Computed values

1. AlBaPt4 (F-43m): r²SCAN density 13.61 g/cm^3, avg. NN distance rNN 2.872 Å, lattice parameter along the a axis 7.725 Å, mean Al-site bond distance (CN = 16) 3.236 Å
2. Mg3RhGa2 (Immm), -2% uniaxial strain along [100]: optB86b-vdW computed energy gap 0.00 eV